Simulation summary

crystal, case, method, remark, result
"As-doped GaN (P63mc, 6.25% of N sites substituted, 2.7×10²¹ cm⁻³)", "periodic charge-neutral doping, pristine r2SCAN lattice constants, SOC not included", LAK on r2SCAN geometries, not checked against measurements, "CB group velocity divided by that of the pristine host, corrected for supercell folding and taken at the level one electron per impurity atom would reach 0.99; spectral weight retained by the unfolded CB at the energy that one electron per dopant would fill it to 73 %; relative As weight in conduction-band states at the one-electron-per-dopant filling level 0.6 %; host CB weight on the substitution site before doping (at E_F for one electron per dopant) 4.0 %"
cubic SrTiO3 (Pm-3m) with Hf on 12.5% of the Ti sites (2.1×10²¹ cm⁻³), "periodic array of neutral dopants, at the undoped r2SCAN lattice, no spin-orbit coupling", DFT-r2SCAN, not checked against measurements; forms that distort the whole host were lower, "CB group velocity divided by that of the pristine host, corrected for supercell folding and taken at the level one electron per impurity atom would reach 0.98; spectral weight retained by the unfolded CB at the energy that one electron per dopant would fill it to 94 %; relative Hf weight in conduction-band states at the one-electron-per-dopant filling level 3.5 %; host CB weight on the substitution site before doping (at E_F for one electron per dopant) 12 %"
3C-SiC (F-43m) containing 1.8×10²¹ cm⁻³ of substitutional In_C (3.7% of the C sublattice), "periodic charge-neutral doping, pristine r2SCAN lattice constants, SOC not included", HSE06 on r2SCAN geometries, "not checked against measurements; dopant states pin the Fermi level, so the carrier count is an estimate", "band velocity relative to the undoped band's (corrected for the array's band folding, conduction band, at the level that 0.5 electrons per dopant would reach) 1.07; spectral weight kept by the unfolded band (conduction band, at the level that 0.5 electrons per dopant would reach) 77 %; share of the band on In (conduction band, at the level that 0.5 electrons per dopant would reach) 11 %; share of the band on the replaced atom before doping (conduction band, at the level that 0.5 electrons per dopant would reach) 1.1 %"
"InP:B (F-43m, [B] = 1.2×10²¹ cm⁻³, 6.25% of the In sublattice)", "non-SOC calculation, ordered array of charge-neutral dopants, undoped r2SCAN+rVV10 cell parameters", DFT-r2SCAN, not checked against measurements, "CB group velocity divided by that of the pristine host, corrected for supercell folding and taken at the level one electron per impurity atom would reach 0.91; spectral weight retained by the unfolded CB at the energy that one electron per dopant would fill it to 68 %; relative B weight in conduction-band states at the one-electron-per-dopant filling level 5.5 %; host CB weight on the substitution site before doping (at E_F for one electron per dopant) 3.7 %"
rutile-phase GeO2 (space group P42/mnm) with 2.08% of the Ge atoms replaced by W (7.5×10²⁰ cm⁻³), "periodic neutral doping, host r2SCAN lattice, site symmetry 2/m 2/m 2/m, without spin-orbit coupling", TASK on r2SCAN geometries, "not checked against measurements; another form is close in energy, and other methods may prefer it", "CB group velocity divided by that of the pristine host, corrected for supercell folding and taken at the level one electron per impurity atom would reach 0.98; spectral weight retained by the unfolded CB at the energy that one electron per dopant would fill it to 97 %; relative W weight in conduction-band states at the one-electron-per-dopant filling level 0.3 %; host CB weight on the substitution site before doping (at E_F for one electron per dopant) 1.2 %"
GaP (F-43m) with Si on 3.12% of the P sites (7.7×10²⁰ cm⁻³), "periodic array of neutral dopants, at the undoped r2SCAN lattice, no spin-orbit coupling", TASK on r2SCAN geometries, not checked against measurements, "Fermi velocity relative to that of the undoped band, corrected for supercell zone folding 0.99; spectral weight of the band crossing E_F after unfolding 80 %; site-projected band weight on Si (Fermi surface) 7.2 %; pre-doping band weight on the replaced atom at E_F 2.3 %"
BP (F-43m) with Te on 6.25% of the P sites (2.7×10²¹ cm⁻³), "periodic array of neutral dopants, at the undoped r2SCAN lattice, no spin-orbit coupling", DFT-r2SCAN, not checked against measurements, "Fermi velocity relative to that of the undoped band, corrected for supercell zone folding 1; spectral weight of the band crossing E_F after unfolding 97 %; site-projected band weight on Te (Fermi surface) 8.5 %; pre-doping band weight on the replaced atom at E_F 3.9 %"
"BP:Ge (F-43m, [Ge] = 1.3×10²¹ cm⁻³, 3.12% of the P sublattice)", "periodic charge-neutral doping, pristine r2SCAN lattice constants, SOC not included", HSE06 on r2SCAN geometries, not checked against measurements, "Fermi velocity relative to that of the undoped band, corrected for supercell zone folding 0.98; spectral weight of the band crossing E_F after unfolding 85 %; site-projected band weight on Ge (Fermi surface) 7.4 %; pre-doping band weight on the replaced atom at E_F 1.8 %"
GaSb (F-43m) with B on 3.12% of the Ga sites (5.5×10²⁰ cm⁻³), "periodic array of neutral dopants, at the undoped r2SCAN+rVV10 lattice, no spin-orbit coupling", LAK on r2SCAN geometries, not checked against measurements, "CB group velocity divided by that of the pristine host, corrected for supercell folding and taken at the level one electron per impurity atom would reach 0.98; spectral weight retained by the unfolded CB at the energy that one electron per dopant would fill it to 88 %; relative B weight in conduction-band states at the one-electron-per-dopant filling level 3.3 %; host CB weight on the substitution site before doping (at E_F for one electron per dopant) 1.5 %"
Ge (Fd-3m) doped with 0.781 at.% substitutional V (3.4×10²⁰ cm⁻³), "periodic arrangement of neutral dopant atoms, undoped bulk r2SCAN cell dimensions, without spin-orbit coupling, E_CBM evaluated at L", LAK on r2SCAN geometries, not checked against measurements, "Fermi velocity relative to that of the undoped band, corrected for supercell zone folding 0.87; spectral weight of the band crossing E_F after unfolding 91 %; site-projected band weight on V (Fermi surface) 6.2 %; pre-doping band weight on the replaced atom at E_F 0.8 %"
"ZnSe:Br (F-43m, [Br] = 1.4×10²¹ cm⁻³, 6.25% of the Se sublattice)", "periodic charge-neutral doping, pristine r2SCAN lattice constants, SOC not included", HSE06 on r2SCAN geometries, not checked against measurements, "Fermi velocity relative to that of the undoped band, corrected for supercell zone folding 1; spectral weight of the band crossing E_F after unfolding 95 %; site-projected band weight on Br (Fermi surface) 3.5 %; pre-doping band weight on the replaced atom at E_F 2.7 %"
P6₃mc phase of ZnO with 1.39% of its zinc atoms replaced by calcium (5.9×10²⁰ cm⁻³), "periodic charge-neutral doping, pristine r2SCAN lattice constants, SOC not included", TASK on r2SCAN geometries, not checked against measurements, "CB group velocity divided by that of the pristine host, corrected for supercell folding and taken at the level one electron per impurity atom would reach 1; spectral weight retained by the unfolded CB at the energy that one electron per dopant would fill it to 98 %; relative Ca weight in conduction-band states at the one-electron-per-dopant filling level 0.2 %; host CB weight on the substitution site before doping (at E_F for one electron per dopant) 0.7 %"
α-Ga2O3 (R-3c) with Zr on 3.12% of the Ga sites (1.3×10²¹ cm⁻³), "periodic array of neutral dopants, at the undoped r2SCAN lattice, no spin-orbit coupling", TASK on r2SCAN geometries, not checked against measurements, "Fermi velocity relative to that of the undoped band, corrected for supercell zone folding 0.89; spectral weight of the band crossing E_F after unfolding 86 %; site-projected band weight on Zr (Fermi surface) 6.7 %; pre-doping band weight on the replaced atom at E_F 1.7 %"
ZnTe (F-43m) with P on 3.12% of the Te sites (5.6×10²⁰ cm⁻³), "periodic array of neutral dopants, at the undoped r2SCAN+rVV10 lattice, no spin-orbit coupling", LAK on r2SCAN geometries, not checked against measurements, "Fermi velocity relative to that of the undoped band, corrected for supercell zone folding 0.98; spectral weight of the band crossing E_F after unfolding 98 %; site-projected band weight on P (Fermi surface) 3.1 %; pre-doping band weight on the replaced atom at E_F 2.6 %"
γ-InSe (R3m) with Cd on 3.12% of the In sites (5.3×10²⁰ cm⁻³), "bulk layered crystal, periodic array of neutral dopants, site beside 3 Se and 1 In (in its layer's lower half, along z), at the undoped r2SCAN+rVV10 lattice, site symmetry 3m, no spin-orbit coupling", LAK on r2SCAN+rVV10 geometries, "not checked against measurements; another form is close in energy, and other methods may prefer it", "Fermi velocity relative to that of the undoped band, corrected for supercell zone folding 0.98; spectral weight of the band crossing E_F after unfolding 84 %; site-projected band weight on Cd (Fermi surface) 4.0 %; pre-doping band weight on the replaced atom at E_F 0.9 %"
cubic SrTiO3 (Pm-3m) doped with H on 1.23% of the O sites (6.2×10²⁰ cm⁻³), "periodic charge-neutral doping, pristine r2SCAN lattice constants, SOC not included", LAK on r2SCAN geometries, not checked against measurements, "Fermi velocity relative to that of the undoped band, corrected for supercell zone folding 0.95; spectral weight of the band crossing E_F after unfolding 98 %; site-projected band weight on H (Fermi surface) 0.0 %; pre-doping band weight on the replaced atom at E_F 0.0 %"